At the DFT (r2SCAN) level, ScTa40Sb8Se8 (C2) shows a mean surface energy of the equilibrium shape of 0.56 J/m², a share of the equilibrium shape on its main form of face of 76 %, a flatness of the equilibrium shape of 6.05, an elongation of the equilibrium shape of 1.01, a sphericity of the equilibrium shape of 0.55 and a formation energy of a 5 nm particle of -0.136 eV per atom.

At the DFT (r2SCAN) level, Tl2Ru2O7 (Fd-3m) shows a density of 9.00 g/cm³, an energy above competing phases of -6 meV/atom and a cohesive energy of 4.37 eV/atom.

According to DFT (r2SCAN), Ni8 O1 Se15 (#8) has a volume of 18.0 Å³ per atom.

According to HSEsol, Ge1 S24 Sc24 Te11 (#47) has a magnetic moment of 0.00 μB per atom.

At the DFT (r2SCAN) level, Au1 In1 Sc2 (#123) shows a density of 7.96 g/cm³, an energy above competing phases of 24 meV/atom, a cohesive energy of 4.16 eV/atom and a states at Fermi level of 0.66 per eV per atom.

According to DFT (r2SCAN), ZnS (R3m) has an electronic permittivity by r2SCAN of 5.43. Experiment gives ZnS (zinc blende, F-43m) an electronic permittivity of 5.1.

According to DFT (r2SCAN), B4 Mn4 Si1 (#71) has a volume of 8.7 Å³ per atom.

According to DFT (r2SCAN), Ni1 Pd1 Ta1 (#129) has a magnetic moment of 0.00 μB per atom.

According to r²SCAN+rVV10, F1 N3 O2 S4 (#14) has a density of 2.35 g/cm³, an energy above competing phases of 308 meV/atom and a cohesive energy of 3.61 eV/atom.

At the DFT (r2SCAN) level, Li2HgSiO4 (Pnma) shows a volume of 11.3 Å³ per atom.

According to DFT (r2SCAN), B6 Hf1 Ti2 (#166) has a magnetic moment of 0.00 μB per atom.

According to r²SCAN+rVV10, NaCaSbTe3 (Imm2) has a computed least direct gap of 0.28 eV.